Calculated properties

SiCl3CH3/C49-TiSi2(021) (Si-terminated, a < c < b) by optB88-vdW//rev-vdW-DF2 (remark: the same calculation in rev-vdW-DF2 missed its lab check) → chemisorption or physisorption energy (negative if bound) -0.49 eV, E_form using CH4, SiH4, HCl and H2 gases as references -2.95 eV
Hf(NEtMe)4 adsorbed on bare α-quartz SiO2(0001), closed by siloxane bridges, coverage 0.70 × 10¹⁴ cm⁻², molecular state by r2SCAN+rVV10 (remark: not checked against measurements) → E_slab+ads − E_slab − E_ads,free -0.72 eV
CO2 adsorbed on the (010) surface of ScSi with mixed Sc/Si termination (lattice parameters c < a < b) by rev-vdW-DF2 (remark: this method missed its lab check; the program warned about an electronic state) → chemisorption or physisorption energy (negative if bound) -2.30 eV, formation energy relative to H2O(g), CH4(g) and H2(g) -0.32 eV
PF3 adsorbed on the Ni/Si-terminated NiSi(111) surface by r2SCAN+rVV10//rev-vdW-DF2 (remark: the same calculation in rev-vdW-DF2 missed its lab check) → chemisorption or physisorption energy (negative if bound) -1.15 eV, formation energy relative to HF(g), PH3(g) and H2(g) -2.54 eV
SiMe4 adsorbed on β-Si3N4(0001) with 6.0 F and 6.0 NH per nm², coverage 0.67 × 10¹⁴ cm⁻², molecular state by ωB97M-V//r2SCAN+rVV10 (remark: not checked against measurements) → E_slab+ads − E_slab − E_ads,free -0.40 eV
C2H4 adsorbed on Mo(110) precovered with 8.0 O per nm², 1.12 nm² cell by RPBE//rev-vdW-DF2 (remark: the same calculation in rev-vdW-DF2 missed its lab check on clean surfaces) → chemisorption or physisorption energy (negative if bound) -0.31 eV, shift in adsorption energy vs. the clean surface (positive if weaker) 0.64 eV
AlCl3 on fluorinated α-Al2O3(0001) (5.1 terminal and 5.1 bridging F per nm²), coverage 0.73 × 10¹⁴ cm⁻², molecular state by r2SCAN+rVV10 (remark: not checked against measurements; counts from the monomer, though the vapour can be largely dimers) → E_slab+ads − E_slab − E_ads,free -1.60 eV
ZnMe2 adsorbed on Si(100)-(2×1), with one Cl on each dimer atom, coverage 0.85 × 10¹⁴ cm⁻², molecular state by RPBE-D3//r2SCAN+rVV10 (remark: not checked against measurements; at best metastable, as a reacted form is lower in r2SCAN+rVV10) → E_slab+ads − E_slab − E_ads,free -0.24 eV
PtCl2 on the Si-terminated PtSi(011) surface (axes b < a < c) by optB88-vdW//rev-vdW-DF2 (remark: the same calculation in rev-vdW-DF2 missed its lab check) → chemisorption or physisorption energy (negative if bound) -4.33 eV, reaction energy of formation from solid platinum, gaseous HCl and gaseous H2 -1.70 eV
Ir(MeCp)(cod) adsorbed on Ir(111) precovered with 1.2 (MeCp) per nm², 1.61 nm² cell, cod: 1,5-cyclooctadiene by optB88-vdW//rev-vdW-DF2 (remark: the same calculation in rev-vdW-DF2 missed its lab check on clean surfaces) → chemisorption or physisorption energy (negative if bound) -1.40 eV
AlMe3 adsorbed on bare Rh(111), coverage 1.01 per nm², intact by r2SCAN+rVV10 (remark: this method missed its lab check; counts from the monomer, though the vapour can be largely dimers) → E_slab+ads − E_slab − E_ads,free -2.62 eV
CH3OH adsorbed on the Al/Ni-terminated NiAl(110) surface by RPBE//rev-vdW-DF2 (remark: the same calculation in rev-vdW-DF2 missed its lab check) → chemisorption or physisorption energy (negative if bound) -0.21 eV, formation energy relative to CH4(g), H2O(g) and H2(g) 1.08 eV
CH2NH surface species on an MoSi2(112) slab (tetragonal, Si-terminated) by rev-vdW-DF2 (remark: this method missed its lab check) → chemisorption or physisorption energy (negative if bound) -1.76 eV, formation energy relative to CH4(g), NH3(g) and H2(g) 0.65 eV
OH on the bare tungsten (110) surface, coverage 0.88 × 10¹⁴ cm⁻², molecular state by r2SCAN+rVV10 (remark: this method missed its lab check) → E_slab+ads − E_slab − E_ads,free -4.42 eV
AlMe2Cl adsorbed on a free monolayer of MoS2, coverage 0.72 × 10¹⁴ cm⁻², molecular state by RPBE-D3//r2SCAN+rVV10 (remark: not checked against measurements; counts from the monomer, though the vapour can be largely dimers) → E_slab+ads − E_slab − E_ads,free -0.62 eV
Hf(NMe2)4 adsorbed on amorphous HfO2 with 6.7 F per nm², coverage 0.84 per nm², intact by RPA+rSE@PBEsol//r2SCAN+rVV10 (remark: not checked against measurements; one small patch, and a learned potential made the glass; the surface is metastable, as it has a lower form) → E_slab+ads − E_slab − E_ads,free -3.00 eV
HCOOH adsorption on clean Ia-3 Y2O3(111), coverage 0.52 × 10¹⁴ cm⁻², molecular state by r2SCAN+rVV10 (remark: at best metastable, as a reacted form is lower in r2SCAN+rVV10) → E_slab+ads − E_slab − E_ads,free -1.64 eV
phenol adsorbed on hydroxylated monoclinic ZrO2(-111), with 4.5 bridging OH per nm², coverage 0.75 × 10¹⁴ cm⁻², molecular state by rev-vdW-DF2//r2SCAN+rVV10 (remark: not checked against measurements; at best metastable, as a reacted form is lower in r2SCAN+rVV10; a bond of the surface opens) → E_slab+ads − E_slab − E_ads,free -1.43 eV
CHCCHO adsorbed on Cu(111) by optB88-vdW//rev-vdW-DF2 (remark: the same calculation in rev-vdW-DF2 missed its lab check) → chemisorption or physisorption energy (negative if bound) -1.67 eV, formation energy relative to CH4(g), H2O(g) and H2(g) 5.11 eV
acetic acid adsorbed on hydroxylated rutile SnO2(110), with 4.7 terminal OH and 4.7 bridging OH per nm², coverage 0.78 per nm², intact by rev-vdW-DF2//r2SCAN+rVV10 (remark: not checked against measurements; depends on the slab's thickness) → E_slab+ads − E_slab − E_ads,free -0.67 eV
Ru(dmbd)(CO)3 adsorbed on Ru(10-11), dmbd: 2,3-dimethylbutadiene by rev-vdW-DF2 (remark: this method missed its lab check; some starts fell apart, so it may be short-lived) → chemisorption or physisorption energy (negative if bound) -4.44 eV, E_f (vs. Ru(s), CH4(g), H2O(g), H2(g)) 6.77 eV
TiCl4 on an initially clean TiO2(001) surface, anatase polymorph, coverage 0.78 × 10¹⁴ cm⁻², molecular state by rev-vdW-DF2//r2SCAN+rVV10 (remark: not checked against measurements; partly dissociated, with a bond stretched by over 18%; the real surface's reconstruction is left out; at best metastable, as a reacted form is lower in r2SCAN+rVV10; a bond of the surface opens) → E_slab+ads − E_slab − E_ads,free -2.94 eV